Calculated properties

(1 1 0) Al2CuPt3 surface [No. 123], 8.0 Å film by HSE12s+SOC -> computed band gap 0.0 eV